Task: estimate the DFT-HSE06 result for near-interface oxygen vacancy in a-HfO₂/a-InGa₃Zn₂O₈ (site in the amorphous HfO₂ film, 2.0 Å off interface 1, bonds to 3 hafnium and 1 zinc) (remark: one site in one model).
Answer: net spin moment (charge state 0) 0.00 μB and shortest distance across the vacancy, Hf-Zn (charge state 0) 2.91 Å

Task: estimate the PBE0-D3(BJ)//ωB97X-D3(BJ) result for dissociative electron capture by AlH₂(SH) in the gas phase giving AlH₂ + SH⁻ (remark: not checked against measurements).
Answer: thermochemical threshold energy at 0 K 1.82 eV

Q: What does rev-vdW-DF2 give for CHC adsorbed on N-terminated ε-TaN(10-11)?
A: The shortest bond from adsorbate C to surface Ta is 2.10 Å, the C-C bond length within the adsorbate is 1.39 Å and the C-H bond length within the adsorbate is 1.11 Å.

Q: What does transition-state theory on optB88-vdW//r2SCAN+rVV10 give for the reaction O-H* + MoO2Cl2 → O-MoO2Cl* + HCl at a full inhibitor layer of trimethoxy(propyl)silane (bound by Si(nPr)(OMe)3 + H* → SiC5H13O2* + CH4O; 2.5 per nm²) on amorphous HfO₂ surface with an OH density of 6.7 nm⁻² (cell footprint 1.19 nm², gas pressure set to 10 Pa) (remark: not checked against measurements; from a constrained structure, not a true saddle; one patch of a glass that a learned potential made; other bonds change too; with estimated vibrations)?
A: The log10 of the net rate per site in s⁻¹, ignoring competing reactions (250 °C) is -9.9, the log10 of the net rate per site in s⁻¹, ignoring competing reactions (400 °C) is -7.8 and the log10 of the net rate per site in s⁻¹, ignoring competing reactions (550 °C) is -6.5.